| Crystal | Space group | System | Functional | Remark | Result |
|---|---|---|---|---|---|
| monoclinic HfO2 | P21/c | N on O's site next to Nb on Hf's site, charge -1, spin 1/2, on the O site with 4 Hf at a mean 2.20 Å, about C1 symmetry, nucleus: O with 2 Hf at 2.03 to 2.12 Å and 1 Nb at 2.10 Å, 2.1 Å from the atom with the most spin | r²SCAN on HSE06 geometries | the sign means little, as η is near 1 | quadrupolar coupling constant χ of oxygen-17 1.17 MHz |
| alpha-Al2O3 | R-3c | Ru on Al's site, charge 0, spin 1/2, about C3 symmetry, nucleus: O with 4 Al at 1.84 to 1.99 Å, 4.38 Å from the atom with the most spin, mean of 3 alike | r²SCAN on HSE06 geometries | - | quadrupolar coupling constant χ of oxygen-17 2.14 MHz; net spin within the atom's Voronoi cell 0.002 electrons |
| monoclinic ZrO₂ | P2₁/c | zirconium-site yttrium, charge 0, spin 1/2, about C1 symmetry, nucleus: O with 3 Zr at 2.05 to 2.17 Å, 2.77 Å from the atom with the most spin | r²SCAN on HSE06 geometries | a lower, rearranged state exists | quadrupolar coupling constant χ of oxygen-17 -1.56 MHz; net spin within the atom's Voronoi cell 0.077 electrons |